Simulation summary

We ran HSE06 on r2SCAN geometries on an O atom (bonded to 2 Ga; 2.94 Å from the defect) at interstitial H (charge -1; as H on metal; nearest metals In at 1.7 Å, Ga at 3.1 Å, Ga at 3.5 Å, Zn at 3.7 Å and Ga at 3.7 Å) in amorphous InGaZnO4 of low density (5.24 g/cm³) (remark: such values missed their lab check; a learned potential made the glass; usually not the lowest form at this charge) and found that its nuclear quadrupole coupling constant C_Q of ¹⁷O is -6.45 MHz.